Calculated properties

Crystal; Symmetry; System; Functional; Electron effective mass [m_e]
Cu2AlInBr8; C2; 2 + 2 superlattice; r²SCAN; 0.61